Calculated properties

Nb₂TaZr (space group Fm3̄m, No. 225); SCAN+rVV10; volume per atom: 19 Å³/atom
HIIn (space group Immm, No. 71); WC; volume per atom: 28 Å³/atom
CaIrMnSi₂ (space group I4̄m2, No. 119); HSE03; volume per atom: 17 Å³/atom
TiMo2 (space group Cmmm); PET-OMat-S (machine-learned potential); volume per atom: 16 Å³/atom